Computed values

## initially adsorbate-free Al(111) slab with F added at an areal density of 1.2 nm⁻², recoil ejection of F from the surface, primary knock-on atom F in the topmost position, 1 F–Al bond to the slab, directed along the normal toward vacuum, 0.83 nm² cell, 0 K
r²SCAN molecular dynamics results
remark: not checked against measurements
outward kinetic energy of the emitted fluorine atom far from the surface, estimated for a recoil of 7.667 eV: 1.83 eV